Computed values

an O vacancy in a stack of monoclinic ZrO2(010) between TiN(001) electrodes with 5.5 more O per nm², 7.1 Å from the electrode's outer plane at interface 2, in the monoclinic ZrO2, at a site bonded to 4 Zr, 9.2×10¹³ per cm² / HSE06 (remark: one site in one model; another charge is nearly as low) / charge state at the electrode Fermi level: 1 e / Bader charge transfer from defect to electrode, in electrons gained by the electrode: 0.39 / nearest Zr-Zr distance spanning the vacancy: 3.61 Å
O vacancy in a TiN(001)/monoclinic HfO₂(010)/TiN(001) stack, 4-fold Hf-coordinated site in m-HfO₂, 9.4 Å from the electrode's outermost plane at interface 2, 9.4×10¹³ cm⁻² / r²SCAN (remark: one site in one model) / charge state at the electrode Fermi level: 0.00 e / Bader charge transfer from defect to electrode, in electrons gained by the electrode: 0.00 / nearest Hf-Hf distance spanning the vacancy: 3.41 Å
La on Hf's site in a stack of amorphous HfO2 between W(110) electrodes with 6.2 more O per nm², 9.1 Å from the electrode's outer plane at interface 2, in the amorphous HfO2, at a site bonded to 7 O, 8.8×10¹³ per cm² / HSE06 (remark: one site in one model) / charge state at the electrode Fermi level: -1 e / Bader charge transfer from defect to electrode, in electrons gained by the electrode: -0.37 / La–O bond length, the shortest bond of the La atom: 2.27 Å / Bader partial charge of La: 2.19 e
Mo on Al's site in a stack of amorphous Al2O3 between Mo(110) electrodes with 6.2 more O per nm², in a-Al₂O₃, 9.5 Å from the outermost atomic plane of the electrode at interface 2, coordinated by 4 O, 8.9×10¹³ cm⁻² / r²SCAN (remark: one site in one model) / charge state at the electrode Fermi level: 0.00 e / Bader charge transfer from defect to electrode, in electrons gained by the electrode: -0.02 / Bader partial charge of Mo: 1.80 e / Mo–O bond length, the shortest bond of the Mo atom: 1.92 Å